[r2SCAN meta-GGA] ThFe2(10-12) [No. 194]: work function φ = 3.00 eV
[DFT (PBEsol)] FeGe2(101) [No. 140]: work function φ = 4.52 eV
[r2SCAN meta-GGA] GdCo(11-20) [No. 194]: work function φ = 3.59 eV
[r2SCAN meta-GGA] Co2SiB(001) [No. 4]: work function φ = 4.90 eV